Calculated properties

We ran HISS + transition-state theory with r2SCAN prefactors on interstitial H in amorphous In-Ga oxide (In:Ga = 1:2) (180-atom sample no. 6) (remark: a learned potential made the glass; the activation energy is too high, to judge by measurements) and found that its log10 diffusion coefficient (cm²/s) of the defect with charge +1 at T = 100 °C is -18.2, its log10 diffusion coefficient (cm²/s) of the defect with charge +1 at T = 200 °C is -14.7, its log10 diffusion coefficient (cm²/s) of the defect with charge +1 at T = 300 °C is -12.4 and its log10 diffusion coefficient (cm²/s) of the defect with charge +1 at T = 400 °C is -10.7. We ran ωB97M-V/SMD//B3LYP-D4 on the oxidation of the Si–H bond in SiF$_{3}$-H by HO$_{2}$⁻ in water (3 further explicit waters, etchant at 1 mol/L, multistep oxidation) (remark: this method missed its lab check; no saddle was found, so a constrained structure stands in for it) and found that its electronic energy of TS1 (Si–O bond formation) relative to the isolated reactants is -22.2 kJ/mol. We ran LAK on r2SCAN geometries on a Ga atom (bonded to 4 O; 3.51 Å from the defect) at an O vacancy (charge 0; the missing O was bonded to 1 In, 1 Ga and 2 Zn; nearest metals Ga at 1.6 Å, Zn at 1.8 Å, In at 2.2 Å, Zn at 2.6 Å and Ga at 3.5 Å) in low-density a-InGaZnO$_{4}$ (ρ = 5.53 g/cm³) (remark: such values missed their lab check; a learned potential made the glass) and found that its NQCC C_Q for Ga-71 is -7.5 MHz. When an isolated pair of neutral Sn and Hf atoms (lowest electronic state found, positive if the Hf end is positive) is calculated with scalar-relativistic r2SCAN, the dipole moment μ at an interatomic distance of 1.5 Å is 3.12 D, the dipole moment μ at an interatomic distance of 1.6 Å is 2.31 D, the dipole moment μ at an interatomic distance of 1.8 Å is 1.50 D, the dipole moment μ at an interatomic distance of 2 Å is 1.72 D, the dipole moment μ at an interatomic distance of 2.2 Å is 2.39 D and the dipole moment μ at an interatomic distance of 2.4 Å is 2.85 D. We ran DFT (PBEsol) on the band of the bend of CH bonded to two C and Hf (the 4th highest in wavenumber of 5 such; 6 modes per cell) at the reacting site after the step O-H* + Hf(MeCp)2Me(OMe) → O-Hf(MeCp)2(OMe)* + CH4 on alpha-cristobalite SiO$_{2}$ (101) surface carrying 4.9 × 10¹⁴ single silanols/cm² (1.6 nm² cell) (remark: not checked against measurements; the product may have lower forms) and found that its integrated IR absorption intensity per cell, polarised along the surface normal is 53 km/mol. We ran HSE06 on r2SCAN+rVV10 geometries on a free-standing ZrO$_{2}$ slab (parent phase: monoclinic P21/c, orientation: (100), cation layers: 7) (bare) (remark: this method missed its lab check; the k-mesh can miss a band edge) and found that its depth of the bulk valence band maximum below the higher of the two surface vacuum levels is 8.52 eV and its IE from the bulk valence band edge (lower-E$_{vac}$ face) is 8.20 eV. We ran a mean-field microkinetic model on r2SCAN+rVV10//rev-vdW-DF2 (worse than guessing on published processes) on thermal ALD of RhAl on Al/Rh-terminated RhAl(110) from Rh(C2H4)2Cp, then Al(CH3)2Cl, then H2 (doses: 10 Pa for 2 s then 100 Pa for 10 s then 100 Pa for 10 s, with 5 s purges) (remark: this model missed its lab check; the model has no sink for the precursor's carbon, so any that stays limits growth; the window has gaps) and found that its lower limit of the ALD temperature window (scanned from 50 to 400 °C) is 150 °C. We ran DFT (r2SCAN) on Fe interstitial at the interstitial-type Frank partial dislocation in cubic Si [Fd$\bar{3}$m, cubic] (Burgers vector 1/3⟨111⟩, line along ⟨110⟩, fault plane (111), core structure: 5/7 ring, with every atom fourfold, one defect per 15.4 Å of line) (remark: this method missed its lab check; an electronic state is unsure) and found that its binding energy to the dislocation in charge state +1 (positive = attractive) is 0.63 eV and its binding energy to the dislocation in charge state 0 (positive = attractive) is 0.53 eV. When an isolated pair of neutral Cd and Lu atoms (lowest electronic state found, relative to the separate atoms) is calculated with scalar-relativistic PBE0 (remark: not checked against measurements), the two-body interaction energy at 0.4 Å separation is 7655.3 eV, the two-body interaction energy at 0.45 Å separation is 5289.9 eV, the two-body interaction energy at 0.5 Å separation is 3719.8 eV, the two-body interaction energy at 0.6 Å separation is 1990.7 eV, the two-body interaction energy at 0.7 Å separation is 1135.2 eV and the two-body interaction energy at 0.8 Å separation is 662.9 eV. We ran ωB97M-V//ωB97X-D3(BJ) on the gas-phase ion-pair formation e⁻ + Ir(acac)(chd) → Ir(acac)⁻ + chd⁺ + e⁻ (acac: acetylacetonato, chd: 1,3-cyclohexadiene) (remark: not checked against measurements; a ground state's spin is unsure) and found that its thermodynamic threshold energy at 0 K is 11.42 eV. When the point defect Ca$_{In}$ in cubic In$_{2}$O$_{3}$ (charge 0, spin 1/2, on the In site with 6 O at a mean 2.18 Å, about C1 symmetry, nucleus: O with 4 In at 2.12 to 2.25 Å, 2.71 Å from the atom with the most spin) is calculated with DD-PBE0 on HSE06 geometries (remark: a lower, rearranged state exists), the ¹⁷O A$_{iso}$ is -7.40 MHz, the oxygen-17 anisotropic hyperfine constant b, defined by A∥ = a + 2b is -16.2 MHz, the ¹⁷O quadrupolar coupling constant C$_{Q}$ is -2.61 MHz and the spin-up minus spin-down electron count in the atom's Voronoi cell is 0.091 electrons. When gaseous SiF3(NH3) (name: amminetrifluorosilicon) is calculated with ωB97M-V//ωB97X-D3(BJ) (remark: not checked against measurements), the first vertical ionization energy is 8.09 eV, the adiabatic ionization potential is 5.42 eV, the electron affinity at the fixed neutral geometry is 0.70 eV, the electron affinity (adiabatic, anion in loosely held pieces) is 2.37 eV and the negative-ion vertical detachment energy (ion made up of loosely held fragments) is 3.59 eV. We ran DFT (r2SCAN) on O vacancy close to the Si(001)/HfO$_{2}$ interface (5.3 Å into the amorphous HfO2 from interface 1, the upper (001) face of Si against HfO2, at a site bonded to 3 Hf) (remark: one site in one model; one charge is only metastable; the glass itself may hold the carrier; the same calculation in HSE06 missed its lab check) and found that its E(+1/0) − E$_{V}$, with E$_{V}$ of Si is 1.41 eV. When the formation of Ti(N(CH$_{3}$)$_{2}$)Cl$_{3}$ and SiH$_{3}$Cl from TiCl$_{4}$ and SiH$_{3}$N(CH$_{3}$)$_{2}$ by gas-phase ligand exchange is calculated with transition-state theory with Eckart tunneling on ωB97M-V//ωB97X-D3(BJ) (remark: not checked against measurements), the log10 rate constant (cm3 molecule-1 s-1, 100 °C, high-P limit) is -20.8, the log10 rate constant (cm3 molecule-1 s-1, 200 °C, high-P limit) is -19.7, the log10 rate constant (cm3 molecule-1 s-1, 300 °C, high-P limit) is -19.0 and the log10 rate constant (cm3 molecule-1 s-1, 400 °C, high-P limit) is -18.4. We ran ωB97M-V//ωB97X-D3(BJ) on gaseous ZnCl(OH2) (name: aquachlorozinc) (remark: not checked against measurements) and found that its adiabatic ionization potential is 6.71 eV. We ran HSE06 ΔSCF on r2SCAN geometries on an In atom (with a share of the trapped electrons; neighbours O at 2.19, 2.22, 2.26 and 2.26 Å; nearest metal Zn at 2.78 Å; 1.53 Å from the defect) at an O vacancy (charge 0; the missing O was bonded to 3 In and 2 Zn; nearest metals In at 1.5 Å, Zn at 2.2 Å, Zn at 2.3 Å, In at 2.6 Å and In at 2.6 Å) in amorphous In-Zn oxide (In:Zn = 1:5) (remark: not checked against measurements; a learned potential made the glass) and found that its indium 3d core-level binding energy minus its mean value in the film without defects is -0.58 eV. When gaseous Ru(CO)4(N2) (name: tetracarbonyl(dinitrogen)ruthenium) is calculated with ωB97M-V//ωB97X-D3(BJ), the Ru 4d character of the orbital vacated on vertical ionization is 52 %, the C 2p character of the orbital vacated on vertical ionization is 19 %, the O 2p character of the orbital vacated on vertical ionization is 14 %, the C 2s character of the orbital vacated on vertical ionization is 10 %, the fraction of the vertically ionized orbital outside the occupied free-atom shells is 4 % and the rms radius of the hole orbital for vertical ionization is 1.8 Å. We ran ωB97M-V without VV10//ωB97X-D3(BJ) on gaseous Ga(NCO) (name: (isocyanato)gallium) and found that its magnitude of the dipole moment is 3.30 D. When O interstitial in amorphous In-Zn-O (In:Zn = 1:3) (charge -2, as an oxide ion, with O bonded to Zn at 1.91 Å, Zn at 2.01 Å, In at 2.05 Å, In at 2.10 Å) is calculated with DFT (r2SCAN) (remark: a learned potential made the glass), the wavenumber of the highest harmonic normal mode of the defect in a frozen host is 658 cm^-1 and the Bader effective charge of that O is -1.28 e. When gaseous [(InCl3)2]⁻ (doublet, anion of: indium trichloride dimer) is calculated with ωB97X-D3(BJ), the lowest Hirshfeld spin population on a single Cl atom is 0.00 and the most positive spin population of an individual chlorine atom from Hirshfeld analysis is 0.14. We ran hybrid DFT (HSE06) on the O$_{i}$–Cl$_{C}$ complex in 4H-SiC [P6$_{3}$mc, hexagonal] (in its lowest form at each charge) (remark: not checked against measurements) and found that its (+1/0) charge transition level above the VBM at -1.5% hydrostatic volume change is 2.632 eV, its (+1/0) charge transition level above the VBM at +1.5% hydrostatic volume change is 2.606 eV and its thermodynamic transition level (+1/0) relative to the valence band maximum, uniaxial stress along [100] giving +1% strain, energetically preferred orientation is 2.582 eV. When the elementary step CH$_{2}$C(CH$_{2}$)CH$_{2}$O* + * → CH$_{2}$C(CH$_{2}$)CHO* + H* on Ru(0001) is calculated with RPBE//rev-vdW-DF2 (remark: not checked against measurements), the reaction energy relative to isolated adsorbed species, without coadsorbate interactions is -0.43 eV. We ran ωB97X-D3(BJ) on gaseous BH2I⁻ (doublet, anion of: iodoborane) and found that its zero-point energy is 0.493 eV. When wurtzite Al$_{0.67}$Sc$_{0.33}$N with 16.7% Y on the cation sublattice ((0001) film at 0% biaxial strain, one quasi-random Al24Sc16Y8N48 cell) is calculated with r2SCAN+rVV10, the effective coordination number around N is 3.6 and the average bond length of N is 1.994 Å.